{"compound": "MgZn15Ge16P32", "space_group": "I-4", "method": "r2SCAN meta-GGA", "formation energy from the elements [eV per atom]": -0.29}